Simulation summary

Ga2AlP2Sb [Cm] / DFT-PBEsol / shear sound speed (polycrystalline): 3.142 km/s / ΘD (elastic): 366.9 K